AlGaCu2Te4 (space group I-4, tetragonal) was studied in r²SCAN+rVV10, where its calculated density equals 5.65 g/cc, its energy above the convex hull of competing phases equals 1 meV atom⁻¹ and its atomization energy per atom equals 3.49 eV/atom.
Within r²SCAN, the (213) surface of TaIr2Zn (space group I4/mmm) is found to have a surface energy of 2.63 J/m2.
Within r²SCAN, Ta2Y5O12 (space group C2/m, monoclinic) is found to have a G-modulus of 74 GPa and a modulus of elasticity of 192 GPa.
Within r²SCAN, spinel MgLu2Se4 is found to have a mean atomic volume of 26.9 A^3/atom.
The (031) facet of V3Zr2Si4 (space group Pnma, orthorhombic) was studied in r²SCAN, where its surface energy equals 2.30 J/m2.
Zn3Co (space group I4/mmm, tetragonal) was studied in r²SCAN, where its calculated density equals 8.33 g/cc, its energy above the convex hull of competing phases equals 34 meV atom⁻¹, its atomization energy per atom equals 2.32 eV/atom and its density of states at the Fermi level equals 0.13 per eV per atom.
Within r²SCAN, InBa3N (space group Pm-3m, cubic) (no spin) is found to have a mean atomic volume of 34.7 A^3/atom.
Within r²SCAN, HgBeGe2P4 (space group I-4, tetragonal) is found to have a G-modulus of 53 GPa and a modulus of elasticity of 131 GPa.